Calculated properties

crystal  symmetry  case  theory  remark  result
amorphous oxide with a metal composition of In:Ga:Zn = 1:2:1  -  O atom (bonded to 2 Ga and 2 Zn at 1.89 to 2.18 Å), sample 8, generated by quenching, no defect introduced  HSE06 on r2SCAN geometries  such values missed their lab check; a learned potential made the glass  NQCC C_Q for ¹⁷O 2.95 MHz
GaAs  F-43m  Ge on Ga's site at the As core of the 30° Shockley partial, Burgers vector 1/6⟨112⟩, line along ⟨110⟩, glide plane (111), core structure: glide set, with its core atoms paired along the line, one defect per 16.0 Å of line  dielectric-dependent r2SCAN hybrid on r2SCAN geometries  the same calculation in r2SCAN missed its lab check in Si; only the best place tried, as it's hardly bound or is repelled; includes the potential of a charged line, which depends on the cell  binding energy to the dislocation in charge state +1 (positive = attractive) 0.01 eV
monoclinic HfO2  P21/c  Zr on Hf's site next to interstitial N, charge +2, spin 1/2, about C1 symmetry, nucleus: Hf with 7 O at 2.03 to 2.26 Å and 1 N at 2.93 Å, 2.93 Å from the atom with the most spin  hybrid DFT (HSE06)  the isotropic part lacks core polarization  ¹⁷⁷Hf isotropic hyperfine parameter a_iso 20.8 MHz; dipolar ¹⁷⁷Hf hyperfine coupling constant T (A∥ = a_iso + 2T) 1.64 MHz
(101̄4) MnCl₂ surface  -  reaction Mn* + 2 Cl* + en(g) → Mn vacancy + MnCl2(en)(g) (en = ethylenediamine) at a top Mn atom (originally bonded to 5 Cl), 1.58 nm² surface cell  RPBE//r2SCAN+rVV10  not checked against measurements  ΔE_rxn per atom removed (overall reaction) -0.25 eV
vapor-phase oxidative addition Rh(Me-amd)(CO)₂ + Cl₂ ⟶ Rh(Me-amd)Cl₂(CO)₂  -  Me-amd: N,N'-dimethylacetamidinate  transition-state theory with Eckart tunneling on ωB97M-V//ωB97X-D3(BJ)  this method missed its lab check on rates; spin-contaminated; may be far slower at low pressure  log10 of the per-collision reaction probability at 100 °C in the high-pressure limit -8.1; log10 of the per-collision reaction probability at 200 °C in the high-pressure limit -7.3; log10 of the per-collision reaction probability at 300 °C in the high-pressure limit -6.8; log10 of the per-collision reaction probability at 400 °C in the high-pressure limit -6.4
W  Im3̄m, No. 229  Ir diffusing by the vacancy mechanism, replacing tungsten, with a tungsten-site vacancy as its partner  DFT (r2SCAN)  this method missed its lab check on differences between solutes  activation energy of diffusion with equilibrium vacancies 4.67 eV; Q at fixed vacancy concentration 1.06 eV
4H-SiC  P6₃mc, No. 186  substitutional Ru on the Si site (Ru_Si), 4H polytype, charge -1, spin 1/2, on the hexagonal site of Si, about Cs symmetry, nucleus: Si with 4 C at 1.86 to 1.90 Å, 3.09 Å from the atom with the most spin  PBEsol on HSE06 geometries  -  Voronoi atomic spin population ρ 0.033 electrons
a-Si₂N₂O carrying 1.7 NH₂, 3.4 OH and 3.4 NH groups per square nanometre  -  surface Si atom (bonded to O and 3 N, and to O of the adsorbate; 2.0 Å below the adsorbate-free surface's top heavy atom) beside intact adsorbed MeCHO, adsorbate coverage of 0.85 per nm²  r2SCAN on r2SCAN+rVV10 geometries  one small patch, and a learned potential made the glass; the surface is metastable, as it has a lower form; at best metastable, as a reacted form is lower  Bader charge on Si in the ground state 3.13 e; Bader charge on Si in the core-hole state, including the charge of the hole 3.07 e